First-principles data

According to r2SCAN + spin-orbit coupling + Boltzmann transport with a constant relaxation time, orthorhombic K3Au5Tl (No. 74) (r2SCAN structure, axes a < c < b) (remark: the same calculation in r2SCAN missed its lab check on Hall coefficients for a constant mean free path) has a weak-field ordinary Hall coefficient at 295 K with the magnetic field along the a axis of -22.6 ×10⁻¹⁰ m³/C, an initial slope dρ_H/dB of the ordinary Hall resistivity for B ∥ b at 295 K (negative if electron-like) of -8.12 ×10⁻¹⁰ m³/C, a low-field ordinary Hall coefficient R_H at 295 K for B ∥ c of 0.618 ×10⁻¹⁰ m³/C and an ordinary ⟨R_H⟩ (295 K, B → 0, orientation average) of -10.0 ×10⁻¹⁰ m³/C. According to LAK + Boltzmann transport with a constant relaxation time, orthorhombic CaIrSn2 (No. 63) (r2SCAN structure, axes a < c < b) (remark: the same calculation in r2SCAN missed its lab check on Hall coefficients for a constant mean free path) has a weak-field ordinary Hall coefficient at 295 K with the magnetic field along the a axis of 5.66 ×10⁻¹⁰ m³/C, an initial slope dρ_H/dB of the ordinary Hall resistivity for B ∥ b at 295 K (negative if electron-like) of 4.92 ×10⁻¹⁰ m³/C, a low-field ordinary Hall coefficient R_H at 295 K for B ∥ c of 3.15 ×10⁻¹⁰ m³/C and an ordinary ⟨R_H⟩ (295 K, B → 0, orientation average) of 4.58 ×10⁻¹⁰ m³/C. At the HSE06 + Boltzmann transport with a constant relaxation time level, pyrite copper ditelluride (r2SCAN structure) (remark: the same calculation in r2SCAN missed its lab check on Hall coefficients for a constant mean free path) shows an ordinary low-field Hall coefficient R_H at 295 K (negative for electrons) of 1.93 ×10⁻¹⁰ m³/C. At the HSE06 + Boltzmann transport with a constant mean free path level, trigonal K2Hg7 (No. 164) (r2SCAN structure) (remark: the same calculation in r2SCAN missed its lab check) shows a weak-field ordinary Hall coefficient at 295 K with the magnetic field along the a axis of -1.45 ×10⁻¹⁰ m³/C, a low-field ordinary Hall coefficient R_H at 295 K for B ∥ c of 2.72 ×10⁻¹⁰ m³/C and an ordinary ⟨R_H⟩ (295 K, B → 0, orientation average) of -0.062 ×10⁻¹⁰ m³/C. According to LAK + Boltzmann transport with a constant mean free path, tetragonal Ta2Se8I (No. 97) (r2SCAN structure) (remark: the same calculation in r2SCAN missed its lab check; without dispersion, so weakly bound layers or chains may lie too far apart; the mean Hall coefficient's sign depends on the scattering that is assumed; may not be converged; so anisotropic that a polycrystal's value can lie far from the mean; numerically unsure, as it hardly conducts in one direction) has a weak-field ordinary Hall coefficient at 295 K with the magnetic field along the a axis of 22.5 ×10⁻¹⁰ m³/C, a low-field ordinary Hall coefficient R_H at 295 K for B ∥ c of -367 ×10⁻¹⁰ m³/C and an ordinary ⟨R_H⟩ (295 K, B → 0, orientation average) of -107 ×10⁻¹⁰ m³/C. At the HSE06 + Boltzmann transport with a constant mean free path level, cubic PdSbSe (No. 198) (r2SCAN structure) (remark: the same calculation in r2SCAN missed its lab check; the mean Hall coefficient's sign depends on the scattering that is assumed) shows an ordinary low-field Hall coefficient R_H at 295 K (negative for electrons) of 6.30 ×10⁻¹⁰ m³/C. According to r2SCAN + Boltzmann transport with a constant mean free path, CrB-type YGe (Cmcm) (r2SCAN structure, axes c < a < b) (remark: this method missed its lab check; a component's sign depends on the scattering that is assumed; so anisotropic that a polycrystal's value can lie far from the mean) has a weak-field ordinary Hall coefficient at 295 K with the magnetic field along the a axis of -0.101 ×10⁻¹⁰ m³/C, an initial slope dρ_H/dB of the ordinary Hall resistivity for B ∥ b at 295 K (negative if electron-like) of 1.99 ×10⁻¹⁰ m³/C, a low-field ordinary Hall coefficient R_H at 295 K for B ∥ c of 5.42 ×10⁻¹⁰ m³/C and an ordinary ⟨R_H⟩ (295 K, B → 0, orientation average) of 2.44 ×10⁻¹⁰ m³/C. At the r2SCAN + Boltzmann transport with a constant mean free path level, Sr2Au6Ga3 (R-3c) (r2SCAN structure) (remark: this method missed its lab check) shows a weak-field ordinary Hall coefficient at 295 K with the magnetic field along the a axis of -8.77 ×10⁻¹⁰ m³/C, a low-field ordinary Hall coefficient R_H at 295 K for B ∥ c of -3.74 ×10⁻¹⁰ m³/C and an ordinary ⟨R_H⟩ (295 K, B → 0, orientation average) of -7.09 ×10⁻¹⁰ m³/C. At the PBEsol + Boltzmann transport with a constant mean free path level, tetragonal KAu4Sn2 (No. 120) (r2SCAN structure) (remark: the same calculation in r2SCAN missed its lab check) shows a weak-field ordinary Hall coefficient at 295 K with the magnetic field along the a axis of -3.62 ×10⁻¹⁰ m³/C, a low-field ordinary Hall coefficient R_H at 295 K for B ∥ c of 9.98 ×10⁻¹⁰ m³/C and an ordinary ⟨R_H⟩ (295 K, B → 0, orientation average) of 0.916 ×10⁻¹⁰ m³/C. According to HSE06 + Boltzmann transport with a constant mean free path, L12 Pt3In (No. 221) (r2SCAN structure) (remark: the same calculation in r2SCAN missed its lab check) has an ordinary low-field Hall coefficient R_H at 295 K (negative for electrons) of 2.88 ×10⁻¹⁰ m³/C. At the LAK + Boltzmann transport with a constant relaxation time level, monoclinic tantalum triselenide (No. 11) (r2SCAN structure, axes b < a < c) (remark: the same calculation in r2SCAN missed its lab check on Hall coefficients for a constant mean free path; without dispersion, so weakly bound layers or chains may lie too far apart; its Fermi surface is small, so slight doping could change this greatly; the mean Hall coefficient's sign depends on the scattering that is assumed; so anisotropic that a polycrystal's value can lie far from the mean) shows an ordinary ⟨R_H⟩ (295 K, B → 0, orientation average) of -53.0 ×10⁻¹⁰ m³/C. According to LAK + Boltzmann transport with a constant mean free path, hexagonal dihafnium sulfide (No. 194) (r2SCAN structure) (remark: the same calculation in r2SCAN missed its lab check) has a weak-field ordinary Hall coefficient at 295 K with the magnetic field along the a axis of -15.8 ×10⁻¹⁰ m³/C, a low-field ordinary Hall coefficient R_H at 295 K for B ∥ c of 1.15 ×10⁻¹⁰ m³/C and an ordinary ⟨R_H⟩ (295 K, B → 0, orientation average) of -10.2 ×10⁻¹⁰ m³/C.